We ran HSE06 on r2SCAN geometries on an In atom (bonded to 5 O; 3.56 Å from the defect) at interstitial H (charge -1; as a hydroxyl; nearest metals Zn at 2.5 Å, Zn at 2.6 Å, In at 2.7 Å, In at 2.7 Å and In at 2.8 Å) in amorphous In-Zn oxide (In:Zn = 5:1) (remark: such values missed their lab check, which had only other elements; a learned potential made the glass; it may ionize in a larger cell; metals trap two of the electrons, and in HSE06 such forms are almost never as stable as charge +1) and found that its ¹¹⁵In C_Q is 141 MHz.

We ran LAK on r2SCAN geometries on an In atom (bonded to 5 O at 2.04 to 2.23 Å) in amorphous oxide of In and Ga in the atomic ratio 2:1 (non-defective cell, melt-quench realization 8) (remark: such values missed their lab check, which had only other elements; a learned potential made the glass) and found that its ¹¹⁵In C_Q is 298 MHz.

When an In atom (bonded to 5 O; to 6 O without the defect; 2.65 Å from the defect) at an O vacancy (charge +2; the missing O was bonded to 4 In; nearest metals In at 2.2 Å, In at 2.5 Å, In at 2.6 Å, In at 2.7 Å and In at 3.1 Å) in amorphous multicomponent oxide with In, Ga and Zn cations in a mole ratio of 3:1:1 is calculated with LAK on r2SCAN geometries (remark: such values missed their lab check, which had only other elements; a learned potential made the glass; the sign means little, as η is near 1), the ¹¹⁵In C_Q is 203 MHz.

When an In atom (bonded to 4 O; 2.49 Å from the defect) at an O vacancy holding one H (charge +1; as H on metal; the missing O was bonded to 3 In and 1 Zn; nearest metals In at 2.1 Å, Zn at 2.4 Å, In at 2.6 Å, In at 2.7 Å and In at 3.0 Å) in amorphous oxide of In and Zn in the atomic ratio 2:1 is calculated with LAK on r2SCAN geometries (remark: such values missed their lab check, which had only other elements; a learned potential made the glass; includes a lasting rearrangement of the glass), the ¹¹⁵In C_Q is -327 MHz.

When an In atom (bonded to 5 O; 3.77 Å from the defect) at interstitial H (charge +1; as a hydroxyl; nearest metals Ga at 2.5 Å, In at 2.5 Å, Ga at 2.8 Å, Zn at 2.9 Å and In at 2.9 Å) in amorphous In-Ga-Zn oxide (In:Ga:Zn = 2:1:3) is calculated with r²SCAN (remark: such values missed their lab check, which had only other elements; a learned potential made the glass), the ¹¹⁵In C_Q is -141 MHz and the EFG tensor asymmetry is 0.35.

We ran r²SCAN on an In atom (bonded to 6 O; 3.05 Å from the defect) at interstitial H (charge +1; as a hydroxyl; nearest metals In at 2.5 Å, In at 2.7 Å, In at 2.9 Å, In at 3.0 Å and In at 3.1 Å) in amorphous oxide of In and Ga in the atomic ratio 3:1 (remark: such values missed their lab check, which had only other elements; a learned potential made the glass; the sign means little, as η is near 1) and found that its ¹¹⁵In C_Q is -187 MHz and its EFG tensor asymmetry is 0.97.

We ran LAK on r2SCAN geometries on an In atom (bonded to 6 O and 1 H; to 6 O without the defect; 2.30 Å from the defect) at interstitial H (charge -1; as H on metal; nearest metals Ga at 1.8 Å, In at 2.1 Å, In at 2.3 Å, In at 3.0 Å and Ga at 3.3 Å) in amorphous oxide of In and Ga in the atomic ratio 1:1 (remark: such values missed their lab check, which had only other elements; a learned potential made the glass; usually not the lowest form at this charge) and found that its ¹¹⁵In C_Q is -192 MHz.

We ran HSE06 on r2SCAN geometries on an In atom (bonded to 5 O; to 6 O without the defect; 2.66 Å from the defect) at an O vacancy (charge 0; the missing O was bonded to 4 In; nearest metals In at 1.7 Å, In at 2.0 Å, In at 2.3 Å, In at 2.7 Å and In at 3.4 Å) in amorphous In2O3 (remark: such values missed their lab check, which had only other elements; a learned potential made the glass) and found that its ¹¹⁵In C_Q is 153 MHz.

We ran r2SCAN with semicore states on an In atom (bonded to 6 O at 2.10 to 2.24 Å) in amorphous multicomponent oxide with In, Ga and Zn cations in a mole ratio of 3:2:1 (non-defective cell, melt-quench realization 4) (remark: such values missed their lab check, which had only other elements; a learned potential made the glass) and found that its ¹¹⁵In C_Q is 181 MHz.

We ran r²SCAN on an In atom (bonded to 4 O and 1 H; to 5 O without the defect; 2.04 Å from the defect) at an O vacancy holding two H (charge 0; as two H on metals; the missing O was bonded to 4 In; nearest metals In at 2.1 Å, In at 2.2 Å, In at 2.3 Å, In at 2.4 Å and Ga at 3.2 Å) in amorphous multicomponent oxide with In, Ga and Zn cations in a mole ratio of 4:1:1 (remark: such values missed their lab check, which had only other elements; a learned potential made the glass; the sign means little, as η is near 1) and found that its ¹¹⁵In C_Q is 135 MHz and its EFG tensor asymmetry is 0.97.

When an In atom (bonded to 6 O at 2.06 to 2.43 Å) in amorphous oxide of In and Ga in the atomic ratio 1:2 (non-defective cell, melt-quench realization 4) is calculated with r2SCAN with semicore states (remark: such values missed their lab check, which had only other elements; a learned potential made the glass), the ¹¹⁵In C_Q is 335 MHz.

We ran HSE06 on r2SCAN geometries on an In atom (bonded to 6 O; 3.75 Å from the defect) at interstitial H (charge -1; as H on metal; nearest metals Zn at 1.6 Å, In at 1.8 Å, Zn at 2.4 Å, Zn at 2.9 Å and Zn at 3.1 Å) in amorphous In-Zn oxide (In:Zn = 1:2) (remark: such values missed their lab check, which had only other elements; a learned potential made the glass; usually not the lowest form at this charge; the sign means little, as η is near 1) and found that its ¹¹⁵In C_Q is 129 MHz.

When an In atom (bonded to 6 O; 3.54 Å from the defect) at interstitial H (charge -1; as H on metal; nearest metals Ga at 1.7 Å, Zn at 1.8 Å, Ga at 2.7 Å, Ga at 3.1 Å and In at 3.2 Å) in amorphous In-Ga-Zn oxide (In:Ga:Zn = 2:3:1) is calculated with HSE06 on r2SCAN geometries (remark: such values missed their lab check, which had only other elements; a learned potential made the glass; usually not the lowest form at this charge), the ¹¹⁵In C_Q is -246 MHz.

We ran LAK on r2SCAN geometries on an In atom (bonded to 6 O; 3.98 Å from the defect) at interstitial H (charge +1; as a hydroxyl; nearest metals Ga at 2.3 Å, Zn at 2.3 Å, Zn at 2.7 Å, Ga at 2.8 Å and In at 3.0 Å) in InGaZnO₄ (amorphous, low density, 5.53 g/cm³) (remark: such values missed their lab check, which had only other elements; a learned potential made the glass) and found that its ¹¹⁵In C_Q is 110 MHz.

We ran r²SCAN on an In atom (bonded to 5 O; 3.56 Å from the defect) at interstitial H (charge +1; as a hydroxyl; nearest metals Zn at 2.5 Å, Zn at 2.5 Å, Zn at 2.6 Å, Ga at 3.1 Å and In at 3.6 Å) in amorphous In-Ga-Zn oxide (In:Ga:Zn = 1:3:6) (remark: such values missed their lab check, which had only other elements; a learned potential made the glass; includes a lasting rearrangement of the glass) and found that its ¹¹⁵In C_Q is 143 MHz and its EFG tensor asymmetry is 0.59.

We ran LAK on r2SCAN geometries on an In atom (bonded to 6 O; 3.44 Å from the defect) at an O vacancy holding one H (charge -1; as H on metal; the missing O was bonded to 3 In and 1 Zn; nearest metals In at 2.1 Å, In at 2.1 Å, Zn at 2.2 Å, In at 2.6 Å and Zn at 3.7 Å) in amorphous multicomponent oxide with In, Ga and Zn cations in a mole ratio of 10:1:1 (remark: such values missed their lab check, which had only other elements; a learned potential made the glass; it may ionize in a larger cell; metals trap two of the electrons, and in HSE06 such forms are almost never as stable as charge +1) and found that its ¹¹⁵In C_Q is 151 MHz.